| Compound | Symmetry | Case | Method | Result |
|---|---|---|---|---|
| PdCoSb2 | P-3m1, trigonal | double counting: fixed, bands: r2scan, kelvin: 600 | r2SCAN+DMFT at 600 K with a fixed double counting, paramagnetic | band gap of the paramagnetic state from DMFT 0.0 eV; DFT+DMFT mass enhancement factor 1.25; Sommerfeld parameter γ per f.u. in dynamical mean-field theory (DMFT) 7.4 mJ/(mol K²); largest long-time local moment (z component, paramagnetic DMFT) 0.20 μB; maximum DMFT instantaneous local moment √⟨m_z²⟩ 1.34 μB |
| Hf2Nb2Fe4Ge3Si4 | I4/mmm | - | PBEsol+DMFT at 600 K with a fixed double counting, paramagnetic | band gap of the paramagnetic state from DMFT 0.0 eV; DFT+DMFT mass enhancement factor 1.50; Sommerfeld parameter γ per f.u. in dynamical mean-field theory (DMFT) 43.1 mJ/(mol K²); maximum DMFT instantaneous local moment √⟨m_z²⟩ 1.77 μB; largest long-time local moment (z component, paramagnetic DMFT) 0.50 μB |